First-principles data

interstitial C in the Ru(10-11) subsurface, 1.5 C atoms/nm², lowest-energy site 2.15–4.3 Å below the surface by r2SCAN+rVV10 on rescaled rev-vdW-DF2 geometries (remark: the same calculation in rev-vdW-DF2 missed its lab check on pure metals) → absorption energy (C referenced to gas-phase CH4 − 2 H2, negative = exothermic) 2.78 eV, energy relative to adsorbed C 2.22 eV
interstitial S atom beneath the tetragonal WSi2(112) surface with Si termination, 1.2 S atoms/nm², lowest-energy site 2.15–4.3 Å below the surface by rev-vdW-DF2 (remark: this method missed its lab check on pure metals; metastable, as a structure with a displaced host atom lies over 1 eV lower) → E_abs (S reference: H2S(g) − H2(g), exothermic if < 0) 5.29 eV, energy relative to adsorbed S 6.67 eV
subsurface interstitial B under the Cu(110) surface, 1.8 B atoms/nm², most stable site up to 2.15 Å deep by BEEF-vdW on rescaled rev-vdW-DF2 geometries (remark: the same calculation in rev-vdW-DF2 missed its lab check on pure metals; a host atom moved far off its site) → boron absorption energy (gas reference: BH3 minus 3/2 H2, negative for exothermic uptake) 0.40 eV, energy relative to adsorbed B -0.03 eV
N at a subsurface interstitial site of the Si/Ti-terminated Ti5Si3(0001) surface, N coverage of 2.1 atoms/nm², most favorable site at most 2.15 Å beneath the surface by BEEF-vdW on rescaled rev-vdW-DF2 geometries (remark: the same calculation in rev-vdW-DF2 missed its lab check on pure metals) → nitrogen absorption energy (gas reference: NH3 minus 3/2 H2, negative for exothermic uptake) -3.07 eV, energy relative to adsorbed N -1.56 eV